Computed values

Crystal; Symmetry; System; Theory; Remark; Result
clean AlN(10-10) surface; -; "C atom (in C6H18HfN3; bonded to 3 H and N; C-N 1.48 Å; one of 5 alike) of the adsorbed product of the step Hf(NMe2)4 → Hf(NMe2)3* + NMe2*, surface coverage 1.08 nm⁻²"; PBEsol ΔSCF on r2SCAN+rVV10 geometries; "not checked against measurements; the product may have lower forms"; C 1s BE shift from C attached to 3 H and one N in TDMAHf vapor -0.19 eV
an isolated pair of neutral Li and In atoms; -; lowest electronic state found, classical scattering by the repulsive part of the potential, by centre-of-mass energy; scalar-relativistic MP2; not checked against measurements; "MTCS at 100 eV 2.17 Å²; MTCS at 300 eV 1.12 Å²; MTCS at 1000 eV 0.472 Å²; MTCS at 3000 eV 0.189 Å²"
gas-phase electron-impact dissociative ionization Si(SiCl3)Cl + e⁻ → Cl⁺ + Si(SiCl3) + 2e⁻; -; -; PBE0-D3(BJ)//ωB97X-D3(BJ); not checked against measurements; thermochemical threshold E_th(0 K) 17.08 eV
Al-terminated θ-CuAl2(110) with a flat, clean surface; -; cut with its top layer 1.35 Å above the next (Al) layer, termination variant 1, primitive surface cell; PBEsol + Boltzmann transport; the same calculation in r2SCAN missed its lab check on pure metals; "1 - p (0 for a specular surface) 0.376; (ρ_film − ρ_0)·t/2 for a thick film with two identical surfaces, averaged over current directions 4.69 μΩ cm nm; thickness-normalised excess resistivity Δρ·d for one surface of a thick film, current in the [001] direction 3.80 μΩ cm nm; thickness-normalised excess resistivity Δρ·d for one surface of a thick film, current in the [1-10] direction 5.58 μΩ cm nm; surface diffuseness 1 − p of the unrelaxed structure (0 = fully specular) 0.409; excess resistivity × film thickness per surface, thick-film limit, assuming completely diffuse surface scattering 12.49 μΩ cm nm"
the reaction CH3N* → CH2N* + H* on Ir(111); -; -; rev-vdW-DF2; not checked against measurements; ΔE of reaction with adsorbates at infinite separation 0.18 eV
gaseous AuCl(CO); -; name: carbonylchlorogold; ωB97X-D3(BJ); -; "Au–Cl interatomic distance 2.237 Å; Au–C interatomic distance 1.906 Å; ∠C–Au–Cl 180 deg"
beta-Si3N4; P63/m; P-for-Si substitution neighboring an interstitial H atom, charge +1, spin 1/2, about C1 symmetry, nucleus: H with 5 N at 2.41 to 2.75 Å and 3 Si at 2.66 to 2.70 Å, part of the defect and with the most spin; DD-PBE0 on HSE06 geometries; this charge is never the stable one; "isotropic hyperfine constant a of the ¹H nucleus 1377 MHz; ¹H anisotropic hyperfine constant b (A∥ = a + 2b) 1.13 MHz; atomic spin population (Voronoi partitioning) 0.815 electrons"
As3 Ba1; C2/m; r2SCAN-relaxed structure, c < b < a; r2SCAN with spin–orbit coupling + Boltzmann transport with a constant mean free path; "the same calculation in r2SCAN missed its lab check; without dispersion, so weakly bound layers or chains may lie too far apart; its Fermi surface is small, so slight doping could change this greatly; it has a gap, or nearly one, in some functional, so may be no metal; so anisotropic that a polycrystal's value can lie far from the mean"; orientationally averaged weak-field ordinary Hall coefficient at 295 K -298 ×10⁻¹⁰ m³/C
anatase TiO2; -; interstitial N atom, under the most favourable growth conditions for the dopant, Δμ_N = -1.03 eV relative to the elemental phase; r2SCAN with HSE06 band edges; "a lower state may be missing; not checked against measurements"; formation energy with the Fermi level at midgap 3.82 eV
vacancy-compensated Y-doped Pca2₁ HfO2, Y on 6.25% of cation sites and vacancies on 1.56% of O sites; -; (111)-oriented film, ε = +2% (biaxial), one Hf30Y2O63 special quasirandom structure, monodomain, x1 along the long cell axis, x3 along P referenced to fluorite; PBEsol; not checked against measurements; "second-order elastic constant C44 77 GPa; second-order elastic constant C55 55 GPa; second-order elastic constant C66 99 GPa"
S substituting for Si at the coincidence interface of Si-terminated CoSi2(111) with two sheets of graphene; -; one solute atom in 1.10 nm², cells matched 3:7 at the surfaces, in-plane twist 10.9°, graphene strains 0.1% and 0.1%; r2SCAN+rVV10; "not checked against measurements; an idealized interface, with no sites tried inside the graphene"; free-surface segregation energy (substitutional, bulk CoSi2 reference, solute on the CoSi2 fracture face, negative = binding) -1.93 eV
the 180° domain wall on (11-20) in wurtzite BeO; -; the armchair inversion boundary, at -2% biaxial strain across the polar axis; r2SCAN; not checked against measurements; "domain wall energy per unit area 268.7 mJ/m²; DW migration barrier (whole wall, one step) 331.6 mJ/m²; polarization change across the domain wall 260.1 μC cm⁻²"